Compound & System & Method & Remark & ε$_{∞}$,⊥ & ε$_{zz}$^∞ (z ∥ c) \\
\hline
lutetium-doped wurtzite Al$_{0.67}$Sc$_{0.33}$N (16.7% of cation sites) & fully relaxed, single Al$_{24}$Sc$_{16}$Lu$_{8}$N$_{48}$ SQS & DFT (LDA) & the same calculation in r2SCAN+rVV10 missed its lab check & 5.86 & 6.23 \\
yttrium-doped wurtzite GaN (33.3% of cation sites) & (0001) thin film under -2% biaxial strain, one quasirandom Ga$_{32}$Y$_{16}$N$_{48}$ supercell & DFT-PBEsol & the same calculation in r2SCAN+rVV10 missed its lab check & 6.53 & 6.63 \\
wurtzite AlN with Sc on 25% of the cation sites, with the dopants confined to every second basal plane & stress-free, Al36Sc12N48 cell & DFT-PBEsol & the same calculation in r2SCAN+rVV10 missed its lab check & 5.26 & 5.40 \\
AlN (wurtzite), In content 25% of all cation sites, adjacent basal planes filled in turn by In & no applied stress or strain, modeled with an Al$_{36}$In$_{12}$N$_{48}$ cell & DFT-PBEsol & the same calculation in r2SCAN+rVV10 missed its lab check & 5.30 & 5.63 \\
yttrium-doped wurtzite Al$_{0.75}$Sc$_{0.25}$N (8.33% of cation sites) & (0001) thin film under +2% biaxial strain, one quasirandom Al$_{32}$Sc$_{12}$Y$_{4}$N$_{48}$ supercell & DFT (LDA) & the same calculation in r2SCAN+rVV10 missed its lab check & 5.48 & 5.77 \\
lanthanum-doped wurtzite GaN (16.7% of cation sites) & fully relaxed, single Ga$_{40}$La$_{8}$N$_{48}$ SQS & DFT (LDA) & the same calculation in r2SCAN+rVV10 missed its lab check & 6.66 & 6.74 \\
wurtzite-structure AlN containing 8.33 at.% magnesium and 8.33 at.% silicon relative to total cations & (0001) thin film under -3% biaxial strain, one quasirandom Al$_{40}$Mg$_{4}$Si$_{4}$N$_{48}$ supercell & DFT-PBEsol & the same calculation in r2SCAN+rVV10 missed its lab check & 4.51 & 4.83 \\
boron-doped wurtzite Al$_{0.67}$Sc$_{0.33}$N (8.33% of cation sites) & (0001) thin film under +1% biaxial strain, one quasirandom Al$_{28}$Sc$_{16}$B$_{4}$N$_{48}$ supercell & DFT-PBEsol & the same calculation in r2SCAN+rVV10 missed its lab check & 5.61 & 5.95 \\
gadolinium-doped wurtzite Al$_{0.67}$Sc$_{0.33}$N (4.17% of cation sites) & fully relaxed, single Al$_{30}$Sc$_{16}$Gd$_{2}$N$_{48}$ SQS & DFT-r2SCAN & the same calculation in r2SCAN+rVV10 missed its lab check & 5.11 & 5.31 \\
wurtzite-structure AlN containing 4.17 at.% gallium and 4.17 at.% lutetium relative to total cations & fully relaxed, single Al$_{44}$Ga$_{2}$Lu$_{2}$N$_{48}$ SQS & DFT-r2SCAN & the same calculation in r2SCAN+rVV10 missed its lab check & 4.34 & 4.51 \\
lutetium-doped wurtzite AlN (16.7% of cation sites) & (0001) thin film under -3% biaxial strain, one quasirandom Al$_{40}$Lu$_{8}$N$_{48}$ supercell & r2SCAN+rVV10 & this method missed its lab check & 4.62 & 4.82 \\
wurtzite-structure GaN containing 12.5 at.% calcium and 12.5 at.% titanium relative to total cations & fully relaxed, single Ga$_{36}$Ca$_{6}$Ti$_{6}$N$_{48}$ SQS & DFT-HSE06 & the same calculation in r2SCAN+rVV10 missed its lab check & 5.45 & 5.60 \\
wurtzite-structure AlN containing 25 at.% magnesium and 25 at.% hafnium relative to total cations & fully relaxed, single Al$_{24}$Mg$_{12}$Hf$_{12}$N$_{48}$ SQS & DFT-PBEsol & the same calculation in r2SCAN+rVV10 missed its lab check & 5.46 & 5.86 \\
wurtzite GaN with Ge on 6.25% of the cation sites and compensating vacancies on 2.08% of the cation sites & stress-free, one quasi-random Ga44Ge3N48 cell & DFT-HSE06 & the same calculation in r2SCAN+rVV10 missed its lab check & 5.08 & 5.21 \\
lutetium-doped wurtzite Ga$_{0.75}$Sc$_{0.25}$N (2.08% of cation sites) & fully relaxed, single Ga$_{35}$Sc$_{12}$LuN$_{48}$ SQS & DFT (LDA) & the same calculation in r2SCAN+rVV10 missed its lab check & 6.09 & 6.26 \\
lanthanum-doped wurtzite Al$_{0.67}$Sc$_{0.33}$N (16.7% of cation sites) & (0001) thin film under 0% biaxial strain, one quasirandom Al$_{24}$Sc$_{16}$La$_{8}$N$_{48}$ supercell & DFT-PBEsol & the same calculation in r2SCAN+rVV10 missed its lab check & 6.41 & 6.58 \\
wurtzite-structure GaN containing 8.33 at.% magnesium and 8.33 at.% hafnium relative to total cations & (0001) thin film under 0% biaxial strain, one quasirandom Ga$_{40}$Mg$_{4}$Hf$_{4}$N$_{48}$ supercell & DFT-r2SCAN & the same calculation in r2SCAN+rVV10 missed its lab check & 5.49 & 5.67 \\
wurtzite AlN with Y on 16.7% of the cation sites & (0001) film at -2% biaxial strain, one quasi-random Al40Y8N48 cell & r2SCAN+rVV10 & this method missed its lab check & 4.70 & 4.87 \\
wurtzite-structure AlN containing 16.7 at.% zinc and 16.7 at.% titanium relative to total cations & (0001) thin film under 0% biaxial strain, one quasirandom Al$_{32}$Zn$_{8}$Ti$_{8}$N$_{48}$ supercell & DFT-PBEsol & the same calculation in r2SCAN+rVV10 missed its lab check & 5.79 & 6.18 \\
wurtzite-structure GaN containing 12.5 at.% magnesium and 12.5 at.% zirconium relative to total cations & fully relaxed, single Ga$_{36}$Mg$_{6}$Zr$_{6}$N$_{48}$ SQS & r2SCAN+rVV10 & this method missed its lab check & 5.66 & 5.88 \\
scandium-doped wurtzite GaN (16.7% of cation sites) & (0001) thin film under -1% biaxial strain, one quasirandom Ga$_{40}$Sc$_{8}$N$_{48}$ supercell & DFT-PBEsol & the same calculation in r2SCAN+rVV10 missed its lab check & 6.00 & 6.23 \\
wurtzite-structure AlN containing 16.7 at.% zinc and 16.7 at.% silicon relative to total cations & (0001) thin film under 0% biaxial strain, one quasirandom Al$_{32}$Zn$_{8}$Si$_{8}$N$_{48}$ supercell & DFT-PBEsol & the same calculation in r2SCAN+rVV10 missed its lab check & 4.86 & 5.09 \\
wurtzite-structure AlN containing 12.5 at.% zinc and 12.5 at.% germanium relative to total cations & fully relaxed, single Al$_{36}$Zn$_{6}$Ge$_{6}$N$_{48}$ SQS & DFT-r2SCAN & the same calculation in r2SCAN+rVV10 missed its lab check & 4.55 & 4.76 \\
wurtzite AlN with In on 12.5% of the cation sites and Y on 12.5% of the cation sites & stress-free, one quasi-random Al36In6Y6N48 cell & DFT (LDA) & the same calculation in r2SCAN+rVV10 missed its lab check & 5.24 & 5.44 \\